First-principles data

1. hydroxylated monoclinic HfO2(-111), with 2.3 terminal OH, 2.3 bridging OH and 2.3 H2O per nm², C atom (in C5H7O2; bonded to 3 H and C; C-C 1.50 Å) of reacted acetylacetone (enol) (split into C5H7O2 (on Hf) and H (on O)), coverage 0.76 per nm²: PBEsol ΔSCF on r2SCAN+rVV10 geometries (remark: not checked against measurements; other products may be lower) C 1s chemical shift ΔE$_{b}$ against C with 3 H and one C as neighbours (the heavy one at 1.49 Å) in acetylacetone vapour -0.89 eV
2. 2×1-reconstructed Si(100) slab with both atoms of every dimer singly Br-terminated, C atom (in C2H6In; bonded to 3 H and In; one of 2 alike) of reacted InMe3 (split into C2H6BrIn (with Br from the slab, with no bond to the surface) and CH3 (on Si)), coverage 0.85 per nm²: HSE06 ΔSCF on r2SCAN+rVV10 geometries (remark: not checked against measurements; other products may be lower) E$_{B}$(C 1s) − E$_{B}$(C 1s, C bonded to 3 H and In in gas-phase InMe3) -0.80 eV
3. α-aluminum(III) oxide, Mg-on-Al substitution next to a C-on-O substitution, charge +1, atom: C with 2 O at 1.55 to 1.59 Å, 2 Al at 2.02 to 2.06 Å and 1 Mg at 2.13 Å, part of the defect: HSE06 ΔSCF on r2SCAN geometries (remark: such values missed their lab check) C 1s core-level shift with respect to C_Al in the +1 charge state -5.99 eV
4. OH-terminated amorphous SiO$_{2}$ (4.1 OH nm⁻²), C atom (in C2H7O3Si; bonded to 3 H and O; one of 2 alike) of the adsorbed product of the step O-Si(OMe)3* + H2O → O-Si(OH)(OMe)2* + MeOH (earlier: Si(OMe)4 binds at O-H and loses OMe as MeOH), coverage 0.69 per nm²: PBEsol ΔSCF on r2SCAN+rVV10 geometries (remark: not checked against measurements; one small patch, and a learned potential made the glass; the surface is metastable, as it has a lower form; the product may have lower forms) core-level C 1s binding-energy shift (relative to C bonded to 3 H and O in gaseous Si(OMe)4) -0.11 eV